| Crystal | Space group | Method | Result |
|---|---|---|---|
| AgAuTe2 | P3m1 | GGA-PBEsol | C13 55.87 GPa; C33 100.0 GPa; C44 8.51 GPa; Drude plasma energy ħω_p averaged over directions 4.553 eV; bare in-plane plasma frequency ω_p,ab 4.732 eV; c-axis Drude plasma frequency 4.173 eV |
| S2Se4Sn2Zr | P3m1 | HSE06+D3(BJ) | C13 15.29 GPa; C33 45.45 GPa; C44 13.74 GPa; Hill-averaged Poisson ratio 0.238 |
| Br2CaN2Sr3 | R-3m | GGA-PBEsol | C13 35.75 GPa; C33 93.17 GPa; C44 41.54 GPa; Hill-averaged Poisson ratio 0.234; polycrystalline P-wave velocity 4.803 km/s; v_t (polycrystal) 2.829 km/s |
| IrMoV2 | P4/mmm | GGA-PBEsol | C13 231.0 GPa; C33 313.6 GPa; C44 113.9 GPa; Hill-averaged Poisson ratio 0.335; polycrystalline P-wave velocity 5.853 km/s; v_t (polycrystal) 2.917 km/s |
| Fe4Ir | I4/m | GGA-PBEsol | C13 161.6 GPa; C33 304.6 GPa; C44 145.9 GPa; largest atomic spin magnetic moment 2.466 Bohr magnetons; Hill-averaged Poisson ratio 0.288; polycrystalline P-wave velocity 5.468 km/s |
| C2LaTa | R-3m | GGA-PBEsol | C13 125.9 GPa; C33 421.0 GPa; C44 127.4 GPa; Drude plasma energy ħω_p averaged over directions 2.928 eV; bare in-plane plasma frequency ω_p,ab 2.816 eV; c-axis Drude plasma frequency 3.142 eV |
| BaHN | I4mm | GGA-PBEsol | C13 28.09 GPa; C33 102.8 GPa; C44 8.00 GPa; Hill-averaged Poisson ratio 0.335; polycrystalline P-wave velocity 3.904 km/s; v_t (polycrystal) 1.947 km/s |
| Ca2Al2S2Se3 | P-3m1 | rVV10 | C13 19.39 GPa; C33 56.19 GPa; C44 13.67 GPa; Hill-averaged Poisson ratio 0.284 |
| CaAgZn2 | R3m | GGA-PBEsol | C13 23.68 GPa; C33 48.79 GPa; C44 17.45 GPa; Drude plasma energy ħω_p averaged over directions 6.566 eV; bare in-plane plasma frequency ω_p,ab 7.244 eV; c-axis Drude plasma frequency 4.937 eV |
| Ti2PtPd | P4/mmm | GGA-PBEsol | C13 152.8 GPa; C33 321.6 GPa; C44 103.8 GPa; Drude plasma energy ħω_p averaged over directions 5.907 eV; bare in-plane plasma frequency ω_p,ab 5.585 eV; c-axis Drude plasma frequency 6.504 eV |
| Ti2NbBi | P4/mmm | HSE | C13 78.11 GPa; C33 257.6 GPa; C44 64.34 GPa; Hill-averaged Poisson ratio 0.281; polycrystalline P-wave velocity 5.036 km/s; v_t (polycrystal) 2.781 km/s |
| NbNiSi2 | P4/nmm | GGA-PBEsol | C13 126.6 GPa; C33 277.5 GPa; C44 145.9 GPa; largest atomic spin magnetic moment 0.119 Bohr magnetons; Hill-averaged Poisson ratio 0.242; polycrystalline P-wave velocity 7.302 km/s |